Simulation summary

When GePTe3 [R-3] (+1.5% biaxial strain in the (0001) plane) is calculated with PET-OMAD-S+D3(BJ) (machine-learned potential) (remark: without LO-TO splitting), the highest Γ-point phonon frequency is 283 cm-1. When Cs2SeF2Cl4 [I4/mmm] (+2.25% [110] uniaxial strain) is calculated with r²SCAN (remark: without LO-TO splitting), the highest Γ-point phonon frequency is 452 cm-1. We ran PET-OMat-S (machine-learned potential) on Al2CS [I-42d] (remark: without LO-TO splitting) and found that its highest Γ-point phonon frequency is 743 cm-1. When Mg2Hf2Pd [I4/mmm] is calculated with HSE (remark: without LO-TO splitting), the highest Γ-point phonon frequency is 247 cm-1. We ran r²SCAN on CaFe2Si2N [I4/mmm] (remark: without LO-TO splitting) and found that its highest Γ-point phonon frequency is 967 cm-1. We ran GGA-PBEsol on TiFeCuIn [F-43m] (remark: not the ground state; without LO-TO splitting) and found that its highest Γ-point phonon frequency is 235 cm-1. When Ag2CuPbTe4 [I-42m] is calculated with r²SCAN (remark: without LO-TO splitting), the highest Γ-point phonon frequency is 176 cm-1. When MgZn4Al2 [C2/m] is calculated with r²SCAN (remark: without LO-TO splitting), the highest Γ-point phonon frequency is 457 cm-1. When ScI3 (scandium(III) iodide) [R-3] (-1.5% (0001) biaxial strain) is calculated with rVV10 (remark: without LO-TO splitting), the highest Γ-point phonon frequency is 248 cm-1. When MgZnHg4Se4Te2 [Cm] (at 4 GPa) is calculated with GGA-PBEsol (remark: without LO-TO splitting), the highest Γ-point phonon frequency is 303 cm-1. We ran r²SCAN on WC-type ruthenium monoboride (+2% (10-10) biaxial strain, out-of-plane dimension fixed) (remark: without LO-TO splitting) and found that its highest Γ-point phonon frequency is 506 cm-1. When Ga4PAs3 [I-42m] is calculated with r²SCAN (remark: without LO-TO splitting), the highest Γ-point phonon frequency is 351 cm-1. We ran MACE-MPA-0+D3(BJ) (machine-learned potential) on ScYAl2N4 [P2/m] (remark: without LO-TO splitting) and found that its highest Γ-point phonon frequency is 696 cm-1. We ran GGA-PBEsol on Mg3Nb2O8 [C2/m] (-3% [001] uniaxial strain) (remark: without LO-TO splitting) and found that its highest Γ-point phonon frequency is 846 cm-1. We ran GGA-PBEsol on Zr2NbSi2 [P4/mbm] (remark: without LO-TO splitting) and found that its highest Γ-point phonon frequency is 441 cm-1. When Ga2GeTe [I-42d] is calculated with optPBE-vdW (remark: without LO-TO splitting), the highest Γ-point phonon frequency is 272 cm-1. We ran MACE-MPA-0 (machine-learned potential) on HfNbNiSi3 [Amm2] (remark: without LO-TO splitting) and found that its highest Γ-point phonon frequency is 333 cm-1. We ran GGA-PBEsol on InSbS4 [I-4] (remark: without LO-TO splitting) and found that its highest Γ-point phonon frequency is 362 cm-1. When cubic tungstia is calculated with HISS+SOC (remark: without LO-TO splitting), the highest Γ-point phonon frequency is 601 cm-1. When EuNi3 [R-3m] is calculated with GGA-PBEsol (remark: without LO-TO splitting), the highest Γ-point phonon frequency is 292 cm-1. We ran GGA-PBEsol on Rh2Pd3 [I4/mmm] (remark: without LO-TO splitting) and found that its highest Γ-point phonon frequency is 229 cm-1. We ran r²SCAN on SrSn4 [I4/mmm] (remark: without LO-TO splitting) and found that its highest Γ-point phonon frequency is 164 cm-1. When BaSrPd2P2 [P-3m1] is calculated with PET-OMat-S (machine-learned potential) (remark: without LO-TO splitting), the highest Γ-point phonon frequency is 274 cm-1. When L10 AuCu is calculated with HSE (remark: without LO-TO splitting), the highest Γ-point phonon frequency is 187 cm-1.